Computed values

- amorphous In-Ga-Zn oxide (In:Ga:Zn = 1:3:2), O atom (bonded to 1 In and 2 Ga; 3.55 Å from the defect) at an O vacancy (charge +2; the missing O was bonded to 3 Ga; nearest metals Ga at 1.9 Å, Ga at 2.1 Å, Ga at 2.4 Å, Ga at 3.3 Å and Ga at 3.3 Å): LAK on r²SCAN geometries (remark: such values missed their lab check; a learned potential made the glass; includes a lasting rearrangement of the glass) electric quadrupole coupling constant C_Q of the O-17 nucleus 4.64 MHz